## tetragonal LaOBr(001)/cubic CoSi2(110) stack
r2SCAN+rVV10 results
remark: this method missed its lab check
electronic permittivity of the film along the normal: 4.27

## Pmc21 ScAlN2(110) on Fm-3m Pd(110)
r2SCAN+rVV10 results
remark: this method missed its lab check
electronic permittivity of the film along the normal: 5.37

## trigonal Ca(OH)2(0001)/fcc Pt(111) stack, which rearranged
r2SCAN+rVV10 results
remark: this method missed its lab check
electronic permittivity of the film along the normal: 2.49

## tetragonal LaOF(101)/tetragonal WSi2(110) stack
r2SCAN+rVV10 results
remark: this method missed its lab check
electronic permittivity of the film along the normal: 3.41

## R3c LiTaO3(11-20) on Fm-3m Ni(100)
r2SCAN+rVV10 results
remark: this method missed its lab check
electronic permittivity of the film along the normal: 4.68

## tetragonal Zr3GeO8(101)/hexagonal WC(11-20) stack
r2SCAN+rVV10 results
remark: this method missed its lab check
electronic permittivity of the film along the normal: 4.86

## cubic C(111)/bcc W(111) stack
r2SCAN+rVV10 results
remark: this method missed its lab check
electronic permittivity of the film along the normal: 5.88

## P-3m1 La2O3(0001) on Pnma NiSi(001)
r2SCAN+rVV10 results
remark: this method missed its lab check
electronic permittivity of the film along the normal: 4.41

## rhombohedral YOF(0001)/phosphorene stack
r2SCAN+rVV10 results
remark: this method missed its lab check
electronic permittivity of the film along the normal: 3.11

## P63/mmc BN(0001) on Fm-3m Ni(111)
r2SCAN+rVV10 results
remark: this method missed its lab check
electronic permittivity of the film along the normal: 2.74

## c-BN(110)/hexagonal Ti(0001) stack
r2SCAN+rVV10 results
remark: this method missed its lab check
electronic permittivity of the film along the normal: 4.48

## cubic HfO2(110) (distorted by relaxation)/cubic Fe(110) stack
r2SCAN+rVV10 results
remark: this method missed its lab check
electronic permittivity of the film along the normal: 4.56

## perovskite YScO3(100)/bcc Mo(110) stack
r2SCAN+rVV10 results
remark: this method missed its lab check
electronic permittivity of the film along the normal: 4.43

## c-BN(110)/fcc Au(110) stack
r2SCAN+rVV10 results
remark: this method missed its lab check
electronic permittivity of the film along the normal: 4.48

## hexagonal BN(0001)/cubic RuAl(111) stack
r2SCAN+rVV10 results
remark: this method missed its lab check
electronic permittivity of the film along the normal: 2.72

## orthorhombic AlGaN2(010)/bcc Mo(100) stack
r2SCAN+rVV10 results
remark: this method missed its lab check
electronic permittivity of the film along the normal: 4.76

## tetragonal HfO2(001) (distorted by relaxation)/hexagonal Ru(10-11) stack
r2SCAN+rVV10 results
remark: this method missed its lab check
electronic permittivity of the film along the normal: 4.44

## tetragonal BiOCl(001)/bcc W(100) stack
r2SCAN+rVV10 results
remark: carriers leaked into the film; this method missed its lab check
electronic permittivity of the film along the normal: 4.84

## monoclinic Al2O3(100)/fcc Cu(100) stack
r2SCAN+rVV10 results
remark: this method missed its lab check
electronic permittivity of the film along the normal: 3.02

## cubic MgAl2O4(100)/fcc Rh(100) stack
r2SCAN+rVV10 results
remark: this method missed its lab check
electronic permittivity of the film along the normal: 2.94

## fluorite CaF2(110)/rutile RuO2(100) stack
r2SCAN+rVV10 results
remark: this method missed its lab check
electronic permittivity of the film along the normal: 2.21

## tetragonal MgF2(110)/cubic TaC(100) stack
r2SCAN+rVV10 results
remark: this method missed its lab check
electronic permittivity of the film along the normal: 1.96

## Cmc21 Si2N2O(010) on Im-3m Nb(100)
r2SCAN+rVV10 results
remark: this method missed its lab check
electronic permittivity of the film along the normal: 3.27

## ferroelectric orthorhombic HfO2(210)/fcc Al(111) stack
r2SCAN+rVV10 results
remark: this method missed its lab check
electronic permittivity of the film along the normal: 4.70

## orthorhombic SrZrO3(010)/hexagonal WN(10-10) stack
r2SCAN+rVV10 results
remark: this method missed its lab check
electronic permittivity of the film along the normal: 4.25

## cubic C(111)/cubic CoSi2(111) stack
r2SCAN+rVV10 results
remark: this method missed its lab check
electronic permittivity of the film along the normal: 5.93

## rhombohedral Al2O3(0001)/WS2 monolayer stack
r2SCAN+rVV10 results
remark: this method missed its lab check
electronic permittivity of the film along the normal: 3.09

## SiO2(100) [I-42d]/MoSe2 monolayer stack
r2SCAN+rVV10 results
remark: this method missed its lab check
electronic permittivity of the film along the normal: 2.20

## P41212 SiO2(001) on Im-3m Nb(100)
r2SCAN+rVV10 results
remark: carriers leaked into the film; this method missed its lab check
electronic permittivity of the film along the normal: 2.25